formula & symmetry & functional & remark & formation energy per atom [eV atom⁻¹] \\
\hline
Cs2Al2Sb2S & C2/m & r²SCAN & - & -0.82 \\
LaYMo2N6 & Amm2 & rVV10 & doubtful: it includes the strain energy of another functional's geometry & -1.02 \\
CsK4CuO2S & P4/mmm & r2SCAN+D3(BJ) & doubtful: it includes the strain energy of another functional's geometry & -1.22 \\
TlHI2 & C2/c & LAK & doubtful: it includes the strain energy of another functional's geometry & -0.50 \\
ordered Rb0.5K0.5ZnAs & P-3m1 & r²SCAN & - & -0.59 \\
Ti2CuAl3 & P3m1 & r²SCAN & - & -0.11 \\
Zr2MoAu & P4/mmm & OFR2 & - & -0.36 \\
Rb3TlIn4Se4 & Cm & AM05 & doubtful: it includes the strain energy of another functional's geometry & -0.65 \\